CuTe (Fm-3m), (110) slab, slab thickness = 3.8 Å by PBE -> density of electronic states g(E) within roughly 0.2 eV on either side of the Fermi level 1.101 states/eV per atom
SrHg (Pm-3m), (110) surface, 8.5 Å film by PBE -> density of electronic states g(E) within roughly 0.2 eV on either side of the Fermi level 0.911 states/eV per atom
4H-Ag by PW91 -> density of electronic states g(E) within roughly 0.2 eV on either side of the Fermi level 0.277 states/eV per atom, average band velocity magnitude at E_F 13.75 10⁵ m/s
HfTa2C3 (Cmcm), (001) slab, slab thickness = 6.7 Å by rev-vdW-DF2 -> density of electronic states g(E) within roughly 0.2 eV on either side of the Fermi level 0.239 states/eV per atom
CrB, (001) film, thickness ~9 Å, Mo replacing the outermost Cr atoms by optB86b-vdW -> density of electronic states g(E) within roughly 0.2 eV on either side of the Fermi level 0.771 states/eV per atom
NbRuCoAl (P4mm), (110) slab, slab thickness = 8.7 Å by LDA (VWN) (remark: doubtful) -> density of electronic states g(E) within roughly 0.2 eV on either side of the Fermi level 0.492 states/eV per atom
LiMg2 (P-3m1) by PBE -> density of electronic states g(E) within roughly 0.2 eV on either side of the Fermi level 0.432 states/eV per atom
FeCoNi, (001) film, about 12 Å thick (on the ordered crystal's own axes), with Pd for the outermost Fe by PBE -> density of electronic states g(E) within roughly 0.2 eV on either side of the Fermi level 1.065 states/eV per atom, spin polarization around the Fermi energy -71.29 %, max. atomic spin moment m_s 2.759 μB
ZrSi2 (Cmcm), (001) surface, 5.5 Å film by LDA -> density of electronic states g(E) within roughly 0.2 eV on either side of the Fermi level 0.527 states/eV per atom
LaAu (Cmcm), (010) surface, 22.7 Å film by PBEsol -> density of electronic states g(E) within roughly 0.2 eV on either side of the Fermi level 0.870 states/eV per atom
PdNi (Pmmn), (001) slab, slab thickness = 10.8 Å by vdW-DF-cx -> density of electronic states g(E) within roughly 0.2 eV on either side of the Fermi level 1.756 states/eV per atom, spin polarization around the Fermi energy -80.03 %, max. atomic spin moment m_s 0.842 μB
Ni2SiGe (Pmc2_1), (010) slab, slab thickness = 16.9 Å by PBE -> density of electronic states g(E) within roughly 0.2 eV on either side of the Fermi level 0.438 states/eV per atom